Simulation summary

At the RPBE//rev-vdW-DF2 level, Al(N(CH3)2)(CH3) adsorbed on Mo(321) (remark: the same calculation in rev-vdW-DF2 missed its lab check) shows a ΔE$_{form}$ (ref. Al(s), CH$_{4}$(g), NH$_{3}$(g), H$_{2}$(g)) of 1.19 eV.
At the HSE06 (relaxed in HSE06) level, a-InGaZnO (In:Ga:Zn = 3:1:1) with one O atom replaced by N (O site initially coordinated by four In (2.12, 2.24, 2.34, 2.37 Å), Fermi level at the CBM, chemical potentials from ½N$_{2}$ and ½O$_{2}$) (remark: a learned potential made the glass; not checked against measurements, and a related check on crystals missed; one site in one model) shows a formation energy of the defect in the 0 charge state of 4.84 eV and a formation energy of the defect in the -1 charge state of 4.07 eV.
According to HSE06 (relaxed in HSE06), an interstitial N2 molecule in amorphous In-Ga-Zn oxide (In:Ga:Zn = 3:2:1) (at a site beside a void where it rests at charge 0 as an N2 molecule, with N bonded to no metal, and N bonded to no metal, Fermi level at the conduction band minimum, against N2 gas) (remark: a learned potential made the glass; not checked against measurements; without dispersion; one site in one model) has a formation energy of the defect in the 0 charge state of 1.41 eV.
At the RPBE//rev-vdW-DF2 level, surface-bound SiHN(CH$_{3}$)$_{2}$ on silicon-terminated CoSi$_{2}$(111) (remark: the same calculation in rev-vdW-DF2 missed its lab check) shows a formation energy w.r.t. CH$_{4}$(g) + NH$_{3}$(g) + SiH$_{4}$(g) + H$_{2}$(g) of 1.66 eV.
At the HSE level, substitutional hydrogen on an oxygen site (H_O) in amorphous InGaZnO$_{4}$ (mean over 7 sites with 1 In + 1 Ga + 1 Zn around the site, Fermi level at the conduction band minimum, against ½O2 and ½H2) (remark: a learned potential made the glass; not checked against measurements) shows a formation energy of the defect in the +1 charge state of 3.19 eV.
At the HSE level, a-InGaZnO (In:Ga:Zn = 5:1:6) with one O atom replaced by N (O site, d(O–Zn) = 1.90, 1.93 Å and d(O–In) = 2.09 Å in the pristine structure, E$_{F}$ = E$_{CBM}$, chemical potentials from ½N$_{2}$ and ½O$_{2}$) (remark: a learned potential made the glass; not checked against measurements, and a related check on crystals missed; a single hole may be bound too weakly; one site in one model) shows a formation energy of the defect in the 0 charge state of 4.58 eV.
According to RPBE//rev-vdW-DF2, CH$_{2}$OH adsorbed on Ni-terminated δ-Ni$_{2}$Si(100) (axes b < a < c) (remark: the same calculation in rev-vdW-DF2 missed its lab check) has a formation energy relative to CH$_{4}$(g), H$_{2}$O(g) and H$_{2}$(g) of 1.79 eV.
At the HSE level, substitutional Cl on the O site in amorphous In-Zn-O (In:Zn = 2:1) (O site initially coordinated by four In (2.10, 2.18, 2.26, 2.26 Å), Fermi level at the CBM, chemical potentials from ½Cl$_{2}$ and ½O$_{2}$) (remark: a learned potential made the glass; not checked against measurements; one site in one model) shows a formation energy of the defect in the +1 charge state of 0.80 eV.
At the optB88-vdW//rev-vdW-DF2 level, Zr(cyclo[CCHCHCHCH]) adsorbed on Si-terminated ZrSi2(021) (axes c < a < b) (remark: the same calculation in rev-vdW-DF2 missed its lab check) shows a formation energy referenced to solid Zr and gas-phase CH$_{4}$ and H$_{2}$ of 3.69 eV.
At the optB88-vdW//rev-vdW-DF2 level, CCHCHCC on Al/Co-terminated CoAl(110) (remark: the same calculation in rev-vdW-DF2 missed its lab check) shows a formation energy referenced to gas-phase CH$_{4}$ and H$_{2}$ of 5.86 eV.
At the r2SCAN+rVV10//rev-vdW-DF2 level, TaNI adsorbed on N-terminated ε-TaN(10-11) (remark: the same calculation in rev-vdW-DF2 missed its lab check) shows a ΔE$_{form}$ (ref. Ta(s), HI(g), NH$_{3}$(g), H$_{2}$(g)) of -3.16 eV.
According to HISS, a-InGaZnO (In:Ga:Zn = 1:1:2) with one O atom replaced by F (Fermi level at the conduction band edge, reference states ½F$_{2}$ and ½O$_{2}$, oxygen site with original nearest neighbors Zn (1.97 Å) and In (2.12, 2.17, 2.30 Å)) (remark: a learned potential made the glass; not checked against measurements; one site in one model; includes a lasting rearrangement of the glass) has a formation energy of the defect in the -1 charge state of -0.39 eV.